DFT results

process VF₃(g) + e⁻ → VF₂(g) + F⁺(g) + 2e⁻
functional: ωB97M-V//ωB97X-D3(BJ)
remark: not checked against measurements
thermochemical threshold at 0 K: 22.56 eV

gas-phase ion-pair formation e⁻ + Ti(OiPr)3 → Ti(OiPr)2⁺ + OiPr⁻ + e⁻
functional: PBE0-D3(BJ)//ωB97X-D3(BJ)
remark: not checked against measurements
thermochemical threshold at 0 K: 9.07 eV

process Ta(SiCl₃)Cl₄(g) + e⁻ → Ta(SiCl₃)Cl₃(g) + Cl⁺(g) + 2e⁻
functional: r2SCAN-D4//ωB97X-D3(BJ)
remark: not checked against measurements
thermochemical threshold at 0 K: 16.88 eV

CF₃⁺ + C₂F₅ + 2e⁻ fragmentation channel of gas-phase C₃F₈ under electron impact, parent molecule: octafluoropropane
functional: r2SCAN-D4//ωB97X-D3(BJ)
thermochemical threshold at 0 K: 12.71 eV

gas-phase dissociative electron attachment e⁻ + AlH2(NHMe) → AlH(NHMe)⁻ + H
functional: B2GP-PLYP-D3(BJ)//ωB97X-D3(BJ)
remark: not checked against measurements
thermochemical threshold at 0 K: 2.68 eV

the gas-phase dissociative electron attachment e⁻ + TaFCl4 → TaCl4 + F⁻
functional: r2SCAN-D4//ωB97X-D3(BJ)
remark: not checked against measurements
thermochemical threshold at 0 K: 2.22 eV

dissociative electron attachment to gas-phase POCl yielding Cl⁻ and PO
functional: ωB97M-V//ωB97X-D3(BJ)
remark: not checked against measurements
thermochemical threshold at 0 K: 0.24 eV

process RuCl₄(g) + e⁻ → RuCl₃(g) + Cl⁺(g) + 2e⁻
functional: ωB97M-V//ωB97X-D3(BJ)
remark: not checked against measurements; a ground state's spin is unsure
thermochemical threshold at 0 K: 15.38 eV

the gas-phase dissociative ionization e⁻ + ZrCpF2 → ZrF2 + Cp⁺ + 2 e⁻
functional: PBE0-D3(BJ)//ωB97X-D3(BJ)
remark: not checked against measurements; a ground state's spin is unsure
thermochemical threshold at 0 K: 12.82 eV

LaCl₃⁻ formation from gaseous LaCl₃(AsH₃) by electron-induced dipolar dissociation with loss of AsH₃⁺
functional: B2GP-PLYP-D3(BJ)//ωB97X-D3(BJ)
remark: not checked against measurements
thermochemical threshold at 0 K: 8.93 eV

gas-phase dissociative ionization e⁻ + Htriaz → triaz⁺ + H + 2 e⁻, parent molecule: 1,3-diisopropyltriazene, triaz: the neutral radical of the 1,3-diisopropyltriazenido ligand
functional: r2SCAN-D4//ωB97X-D3(BJ)
thermochemical threshold at 0 K: 10.02 eV

the gas-phase ion-pair formation e⁻ + Ru(MeCp)(NH2) → Ru(NH2)⁺ + MeCp⁻ + e⁻
functional: B2GP-PLYP-D3(BJ)//ωB97X-D3(BJ)
remark: not checked against measurements
thermochemical threshold at 0 K: 10.43 eV